DFT results

DFT-r2SCAN predicts that wurtzite AlN with Y on 16.7% of the cation sites ((0001) film at 0% biaxial strain, one quasi-random Al40Y8N48 cell, uniform polarization reversal through the layered hexagonal structure) (remark: the same calculation in r2SCAN+rVV10 missed its lab check; real films switch at far lower fields) has an intrinsic coercive field from the path's steepest slope (forward) of 34.0 MV/cm and an intrinsic coercive field from the path's steepest slope (backward) of 33.4 MV/cm. DFT-r2SCAN predicts that wurtzite AlN alloyed with Sc at 41.7% of cation sites, with Sc filling contiguous (0001) planes in turn (σ = 0, Al28Sc20N48 cell, uniform +P → layered hexagonal → −P switching) (remark: the same calculation in r2SCAN+rVV10 missed its lab check; real films switch at far lower fields) has an intrinsic coercive field from the path's steepest slope (forward) of 12.2 MV/cm and an intrinsic coercive field from the path's steepest slope (backward) of 12.2 MV/cm. DFT (LDA) gives cadmium-doped ZrO2 in the polar Pca2_1 phase, Cd on 6.25% of cation sites with compensating V_O on 3.12% of O sites (σ = 0, one Zr30Cd2O62 SQS supercell, coherent polarization reversal with polar/spacer layer exchange) (remark: the same calculation in r2SCAN+rVV10 missed its lab check; real films switch at far lower fields) an intrinsic coercive field from the path's steepest slope (forward) of 10.2 MV/cm and an intrinsic coercive field from the path's steepest slope (backward) of 5.0 MV/cm. DFT-PBEsol gives Ga-doped wurtzite Al0.75Sc0.25N with Ga on 8.33% of cation sites (stress-free, one Al32Sc12Ga4N48 SQS, homogeneous ferroelectric reversal along the path through the layered-hexagonal nonpolar reference) (remark: the same calculation in r2SCAN+rVV10 missed its lab check; real films switch at far lower fields) an intrinsic coercive field from the path's steepest slope (forward) of 15.3 MV/cm and an intrinsic coercive field from the path's steepest slope (backward) of 14.7 MV/cm. DFT (LDA) gives Sc- and F-doped o-ZrO2 (Pca2₁), Sc on 3.12% of cation sites and F on 1.56% of anion sites (fully relaxed, one Zr31ScO63F SQS, uniform switching through the tetragonal P4_2/nmc structure) (remark: the same calculation in r2SCAN+rVV10 missed its lab check; real films switch at far lower fields) an intrinsic coercive field from the path's steepest slope (forward) of 11.3 MV/cm and an intrinsic coercive field from the path's steepest slope (backward) of 10.6 MV/cm. DFT-r2SCAN predicts that scandium-doped Hf0.5Zr0.5O2 in the polar Pca2_1 phase, Sc on 6.25% of cation sites with compensating V_O on 1.56% of O sites ((001) film, 0% biaxial strain, Hf15Zr15Sc2O63 SQS cell, homogeneous polarization switching via Pbcm with O crossing the cation planes) (remark: the same calculation in r2SCAN+rVV10 missed its lab check; real films switch at far lower fields) has an intrinsic coercive field from the path's steepest slope (forward) of 17.7 MV/cm and an intrinsic coercive field from the path's steepest slope (backward) of 17.5 MV/cm. DFT (LDA) gives barium-doped Hf0.5Zr0.5O2 in the polar Pca2_1 phase, Ba on 3.12% of cation sites with compensating V_O on 1.56% of O sites (fully relaxed, one Zr16Hf15BaO63 SQS, uniform switching through the tetragonal P4_2/nmc structure) (remark: the same calculation in r2SCAN+rVV10 missed its lab check; real films switch at far lower fields) an intrinsic coercive field from the path's steepest slope (forward) of 11.4 MV/cm and an intrinsic coercive field from the path's steepest slope (backward) of 4.9 MV/cm. DFT-r2SCAN gives polar orthorhombic (Pca21) ZrO2 with Cd on 3.12% of the cation sites and compensating vacancies on 1.56% of the O sites (stress-free, one quasi-random Zr31CdO63 cell, uniform polarization reversal with oxygen crossing the cation planes, through Pbcm) (remark: the same calculation in r2SCAN+rVV10 missed its lab check; real films switch at far lower fields) an intrinsic coercive field from the path's steepest slope (forward) of 15.2 MV/cm and an intrinsic coercive field from the path's steepest slope (backward) of 15.2 MV/cm. DFT-r2SCAN gives polar orthorhombic (Pca21) Hf0.5Zr0.5O2 with Ga on 6.25% of the cation sites and Ta on 6.25% of the cation sites (stress-free, one quasi-random Hf14Zr14Ga2Ta2O64 cell, uniform polarization reversal with oxygen crossing the cation planes, through Pbcm) (remark: the same calculation in r2SCAN+rVV10 missed its lab check; real films switch at far lower fields) an intrinsic coercive field from the path's steepest slope (forward) of 15.2 MV/cm and an intrinsic coercive field from the path's steepest slope (backward) of 14.8 MV/cm. r2SCAN+rVV10 gives Hf0.5Zr0.5O2 in the polar orthorhombic Pca2_1 structure with La replacing 12.5% and Ti replacing 6.25% of the cations, charge-balanced by vacancies on 3.12% of the O sites (zero stress, one Hf13Zr13La4Ti2O62 SQS supercell, coherent switching, oxygen moving across the cation planes, Pbcm pathway) (remark: this method missed its lab check; includes an atom's hop to another site; real films switch at far lower fields) an intrinsic coercive field from the path's steepest slope (forward) of 20.9 MV/cm and an intrinsic coercive field from the path's steepest slope (backward) of 39.1 MV/cm. r2SCAN+rVV10 predicts that Hf0.5Zr0.5O2 in the polar orthorhombic Pca2_1 structure with Al replacing 12.5% and Ti replacing 6.25% of the cations, charge-balanced by vacancies on 3.12% of the O sites (σ = 0, one Hf13Zr13Al4Ti2O62 SQS supercell, coherent polarization reversal with polar/spacer layer exchange) (remark: this method missed its lab check; a more distorted form of the stress-free polar phase is lower; real films switch at far lower fields) has an intrinsic coercive field from the path's steepest slope (forward) of 11.9 MV/cm and an intrinsic coercive field from the path's steepest slope (backward) of 7.2 MV/cm. r2SCAN+rVV10 gives Hf0.5Zr0.5O2:Ge (Pca2₁, Ge on 6.25% of cation sites) (-1% biaxially strained (111) film, disorder represented by a single Hf15Zr15Ge2O64 SQS, concerted polarization flip along the tetragonal pathway) (remark: this method missed its lab check; the tetragonal structure is distorted; real films switch at far lower fields) an intrinsic coercive field from the path's steepest slope (forward) of 8.1 MV/cm and an intrinsic coercive field from the path's steepest slope (backward) of 9.1 MV/cm. DFT-r2SCAN predicts that polar orthorhombic (Pca21) ZrO2 with La on 3.12% of the cation sites and Ta on 3.12% of the cation sites (stress-free, one quasi-random Zr30LaTaO64 cell, uniform polarization reversal with oxygen crossing the cation planes, through Pbcm) (remark: the same calculation in r2SCAN+rVV10 missed its lab check; real films switch at far lower fields) has an intrinsic coercive field from the path's steepest slope (forward) of 14.6 MV/cm and an intrinsic coercive field from the path's steepest slope (backward) of 14.9 MV/cm. DFT-r2SCAN predicts that Y-doped ferroelectric orthorhombic ZrO2 (Pca2_1, 12.5% of cation sites) with charge-compensating vacancies on 3.12% of the O sites and the dopants successively filling adjacent cation planes perpendicular to the a axis (uniform switching with interconversion of polar and spacer layers, Zr28Y4O62 supercell, no external stress) (remark: the same calculation in r2SCAN+rVV10 missed its lab check; the polar phase is strongly distorted; real films switch at far lower fields) has an intrinsic coercive field from the path's steepest slope (forward) of 6.8 MV/cm and an intrinsic coercive field from the path's steepest slope (backward) of 5.6 MV/cm. DFT-r2SCAN predicts that Nb- and N-doped o-Hf0.5Zr0.5O2 (Pca2₁), Nb on 6.25% of cation sites and N on 3.12% of anion sites (fully relaxed, one Hf15Zr15Nb2O62N2 SQS, uniform switching through the tetragonal P4_2/nmc structure) (remark: the same calculation in r2SCAN+rVV10 missed its lab check; real films switch at far lower fields) has an intrinsic coercive field from the path's steepest slope (forward) of 11.1 MV/cm and an intrinsic coercive field from the path's steepest slope (backward) of 15.0 MV/cm. DFT-r2SCAN predicts that Hf0.5Zr0.5O2 in the polar orthorhombic Pca2_1 structure with Al replacing 6.25% and Sc replacing 6.25% of the cations, charge-balanced by vacancies on 3.12% of the O sites (zero stress, one Hf14Zr14Al2Sc2O62 SQS supercell, coherent switching, oxygen moving across the cation planes, Pbcm pathway) (remark: the same calculation in r2SCAN+rVV10 missed its lab check; a more distorted form of the stress-free polar phase is lower; real films switch at far lower fields) has an intrinsic coercive field from the path's steepest slope (forward) of 15.8 MV/cm and an intrinsic coercive field from the path's steepest slope (backward) of 15.5 MV/cm.